Calculated properties

Within DFT (r2SCAN), a neutral missing Cl atom in Cu$_2$BeCl$_4$ (space group I$\bar{4}$2m, no. 121) (vs. pure elements, 35 atoms/cell) is found to have a formation energy of 4.07 eV.
Within SG4, a neutral Li interstitial defect in Ga$_4$NAs$_3$ (space group Amm2, no. 38) (vs. pure elements, 32 atoms/cell) (remark: doubtful: it includes the strain energy of another functional's geometry) is found to have a formation energy of -1.25 eV.
Within DFT-PBEsol, a neutral Rh-on-Sn antisite defect in SnRh$_5$YP$_2$ (space group P4/mmm, no. 123) (vs. pure elements, 36 atoms/cell) is found to have a formation energy of 2.78 eV.
A neutral Sb-on-P antisite (site 2 of 3) in Ga6P3As2Sb (space group Pmm2) (24-atom cell, from the pure elements) was studied in hybrid DFT (HSE06) (remark: doubtful: it includes the strain energy of another functional's geometry), where its formation energy equals 0.78 eV.
A neutral Mo interstitial in K2MoO2S2 (space group C2/c) (28-atom cell, from the pure elements) was studied in DFT (r2SCAN), where its formation energy equals 3.23 eV.
A neutral Se vacancy in CsCrSe2 (space group R-3m) (52-atom cell, from the pure elements) was studied in DFT (r2SCAN), where its formation energy equals 2.95 eV.
Within hybrid DFT (HSE06), a neutral Si-on-Au antisite defect in AuPd$_2$Si$_4$ (space group R$\bar{3}$m, no. 166) (vs. pure elements, 28 atoms/cell) (remark: doubtful: it includes the strain energy of another functional's geometry) is found to have a formation energy of 0.73 eV.
A neutral Al vacancy in Mg2ScAu4Al (space group R-3m) (32-atom cell, from the pure elements) was studied in r2SCAN+SOC (remark: doubtful: it includes the strain energy of another functional's geometry), where its formation energy equals 1.38 eV.
Within TM, a neutral missing Hf atom in a sheet of HfSe$_3$ (32-atom cell, Hf-rich growth conditions) (remark: doubtful: it includes the strain energy of another functional's geometry) is found to have a formation energy of 6.74 eV.
A neutral missing Ru atom (next to 9 Al, 1 Ni and 4 Ru) in Al$_6$NiRu$_3$ (space group Amm2, no. 38) (vs. pure elements, 30 atoms/cell) was studied in hybrid DFT (HSE06) (remark: doubtful: it includes the strain energy of another functional's geometry), where its formation energy equals 2.67 eV.
A neutral missing Ti atom (site 3 of 3) in Ru$_6$NbTa$_2$Ti$_3$ (space group I4mm, no. 107) (vs. pure elements, 24 atoms/cell) was studied in SevenNet-0 (machine-learned potential), where its formation energy equals 2.54 eV.
A neutral Mo-on-Nb antisite defect in Mo$_2$W$_5$Nb (space group I4/mmm, no. 139) (vs. pure elements, 32 atoms/cell) was studied in DFT (r2SCAN), where its formation energy equals 0.21 eV.
A neutral Te interstitial in Y6Sb2As3Te (space group P-1) (36-atom cell, from the pure elements) was studied in DFT (LDA) (remark: doubtful: it includes the strain energy of another functional's geometry), where its formation energy equals 1.92 eV.
Within LAK, a neutral Ge vacancy defect (Vac_Ge) in lanthanum silver aluminum germanide LaAgAl4Ge2 (space group R-3m) (vs. pure elements, 32 atoms/cell) (remark: doubtful: it includes the strain energy of another functional's geometry) is found to have a formation energy of 1.53 eV.
Within DFT (r2SCAN), a neutral Al vacancy (next to 4 P) in In5Al2N2P5 (space group Imm2) (28-atom cell, from the pure elements) is found to have a formation energy of 4.86 eV.
The neutral Pb self-interstitial in ordered Pb$_3$SnSe$_{1.5}$Te$_{2.5}$ (space group Amm2, no. 38) (vs. pure elements, 32 atoms/cell) was studied in vdW-DF3-opt1 (remark: doubtful: it includes the strain energy of another functional's geometry), where its formation energy equals 1.88 eV.
A neutral Nb vacancy (next to 12 Co, 1 Mo and 3 Nb) in Nb3MoCo8 (space group P3m1) (36-atom cell, from the pure elements) was studied in hybrid DFT (HSE06) (remark: doubtful: it includes the strain energy of another functional's geometry), where its formation energy equals 1.97 eV.
A neutral Ga-on-Cu antisite defect in GaCuPd$_6$ (space group P4/mmm, no. 123) (vs. pure elements, 32 atoms/cell) was studied in DFT (r2SCAN), where its formation energy equals -1.45 eV.
A neutral Ir-on-Sb antisite defect in BiIrSb (space group P$\bar{1}$, no. 2) (vs. pure elements, 36 atoms/cell) was studied in DFT-PBEsol, where its formation energy equals 3.48 eV.
Within hybrid DFT (HSE06), a neutral missing Au atom (8-fold site) in Au$_3$BaSi (space group C2/m, no. 12) (vs. pure elements, 30 atoms/cell) (remark: doubtful: it includes the strain energy of another functional's geometry) is found to have a formation energy of 0.33 eV.
Within SOGGA11, a neutral Ge vacancy (site 1 of 3) in Y2CuNi3Ge4 (space group P-4m2) (30-atom cell, from the pure elements) (remark: doubtful: it includes the strain energy of another functional's geometry) is found to have a formation energy of 1.09 eV.
A neutral Al-on-Rh antisite defect (site 4 of 5) in AlCuRh$_{14}$ (space group P4/mmm, no. 123) (vs. pure elements, 32 atoms/cell) was studied in DFT (r2SCAN), where its formation energy equals -2.17 eV.
Within DFT (r2SCAN), a neutral Se vacancy defect (Vac_Se) (next to 2 Cr and 1 Hf) in chromium gallium hafnium selenide Cr3GaHfSe8 (space group R3m) (vs. pure elements, 26 atoms/cell) is found to have a formation energy of 2.95 eV.
Within PET-MAD-S 1.6 (machine-learned potential), a neutral Pd interstitial in LaY3Pd12 (space group P4/mmm) (32-atom cell, from the pure elements) is found to have a formation energy of 1.89 eV.
A neutral Nb-on-W antisite defect in ordered Nb$_2$W$_{0.5}$Mo$_{2.5}$ (space group P4/mmm, no. 123) (vs. pure elements, 40 atoms/cell) was studied in DFT-PBEsol, where its formation energy equals -0.21 eV.
Within hybrid DFT (HSE06), a neutral H interstitial defect in Sr$_3$P$_2$ (space group P$\bar{3}$m1, no. 164) (30-atom cell, P-rich growth conditions) (remark: doubtful: it includes the strain energy of another functional's geometry) is found to have a formation energy of 1.07 eV.
Within r2SCAN+SOC, a neutral C-on-Al antisite in Hf2TaAlC3 (space group R3m) (28-atom cell, from the pure elements) (remark: doubtful: it includes the strain energy of another functional's geometry) is found to have a formation energy of 3.73 eV.
Within DFT-PBEsol, a neutral La vacancy in La2AgSi3 (space group P-6m2) (24-atom cell, from the pure elements) is found to have a formation energy of 4.74 eV.
Within mBEEF, a neutral missing Ti atom in TiHf$_5$N$_6$ (space group P$\bar{6}$m2, no. 187) (vs. pure elements, 48 atoms/cell) (remark: doubtful: it includes the strain energy of another functional's geometry) is found to have a formation energy of 3.74 eV.
A neutral missing O atom (next to 1 Ca and 3 In) in InCaO$_2$Cl (space group C2/m, no. 12) (vs. pure elements, 30 atoms/cell) was studied in DFT (r2SCAN), where its formation energy equals 4.37 eV.
Within DFT-PBEsol, a neutral Au-on-Mg antisite defect (next to 5 Au, 4 Mg and 4 Zr) in Au$_2$ZrMg$_3$ (space group Pmc2$_1$, no. 26) (vs. pure elements, 24 atoms/cell) is found to have a formation energy of -0.27 eV.
Within hybrid DFT (HSE06), a neutral missing Au atom (14-fold site) in SnCuAu$_4$Mg$_2$ (space group R$\bar{3}$m, no. 166) (vs. pure elements, 32 atoms/cell) (remark: doubtful: it includes the strain energy of another functional's geometry) is found to have a formation energy of 0.35 eV.